Calculated properties

Q: What does HSE06 give for Cr2InFeO8 [C2/m]?
A: The largest sphere-integrated Fe moment magnitude is 3.96 μB and the largest sphere-integrated Cr moment magnitude is 0.70 μB.